First-principles data

At the GGA-PBEsol level, TaWGeSi3 in P4mm shows a density of states within about 0.2 eV of the Fermi level of 0.230 states/eV per atom, a shear modulus (Hill average) of 167.3 GPa, a Young's modulus (Hill average) of 393.3 GPa, an elastic constant C11 of 340.1 GPa, an elastic constant C12 of 142.1 GPa and an elastic constant C13 of 100.3 GPa.

At the HSE level, TiNbCN in P4mm shows a density of states within about 0.2 eV of the Fermi level of 0.347 states/eV per atom.

According to AM05, Ag5Pb in R32 has a density of states within about 0.2 eV of the Fermi level of 0.269 states/eV per atom.

According to r²SCAN, CoPd2Ni in P4/mmm (remark: doubtful: it relaxed to a cell whose proportions differ from the given one's by over 8%) has a density of states within about 0.2 eV of the Fermi level of 0.922 states/eV per atom, a mean Fermi velocity of 3.558 10⁵ m/s, a spin polarisation near the Fermi level of -74.24 % and a largest spin moment on one atom of 2.260 μB.

At the r2SCAN-L level, Al2Cu in Pmmm (remark: doubtful: it relaxed to a cell whose proportions differ from the given one's by over 8%) shows a density of states within about 0.2 eV of the Fermi level of 0.336 states/eV per atom.

At the MS-B86bl level, TiCrMo in Imma shows a density of states within about 0.2 eV of the Fermi level of 0.577 states/eV per atom.

According to MS2, ZrZn3 in P6_3/mmc has a density of states within about 0.2 eV of the Fermi level of 0.411 states/eV per atom.

According to r²SCAN, VWNbRu in F-43m (on the lattice of VWMoRu) has a density of states within about 0.2 eV of the Fermi level of 0.572 states/eV per atom.

At the SCAN level, MoPt4 in I4/m ((001) plane strained biaxially by +1%) shows a density of states within about 0.2 eV of the Fermi level of 0.930 states/eV per atom.

At the SCAN level, TiCu2Al in Fm-3m (+3% uniaxial strain along [110]) shows a density of states within about 0.2 eV of the Fermi level of 0.406 states/eV per atom and a mean Fermi velocity of 5.181 10⁵ m/s.

As measured, MnAl (τ, P4/mmm) at ambient pressure has an ordered moment of 1.94 μB (for Mn). According to GGA-PBEsol, manganese aluminum in P4/mmm (under an applied pressure of 10 GPa) has a density of states within about 0.2 eV of the Fermi level of 0.973 states/eV per atom, a mean Fermi velocity of 2.871 10⁵ m/s, a spin polarisation near the Fermi level of -82.34 % and a largest spin moment on one atom of 1.764 μB.

At the r2SCAN+SOC level, Nb2Ru3Al in Cmmm shows a density of states within about 0.2 eV of the Fermi level of 0.561 states/eV per atom.

At the HLE17 level, MnPt2 in Immm (remark: not the ground state) shows a density of states within about 0.2 eV of the Fermi level of 0.486 states/eV per atom, a mean Fermi velocity of 5.498 10⁵ m/s, a spin polarisation near the Fermi level of -20.31 % and a largest spin moment on one atom of 4.276 μB.

According to AM05, ZrAu in Cmcm has a density of states within about 0.2 eV of the Fermi level of 1.172 states/eV per atom and a mean Fermi velocity of 2.391 10⁵ m/s.

According to HSE03, Si3CSn2 in Imm2 ((100) plane strained biaxially by -1.5%) has a density of states within about 0.2 eV of the Fermi level of 0.068 states/eV per atom, an energy relative to the unstrained cell of 5.594 meV/atom and a mean in-plane stress, positive in tension of -3.058 GPa.

At the TPSS level, Ti3Au in P4/mmm shows a density of states within about 0.2 eV of the Fermi level of 1.060 states/eV per atom and a mean Fermi velocity of 1.933 10⁵ m/s.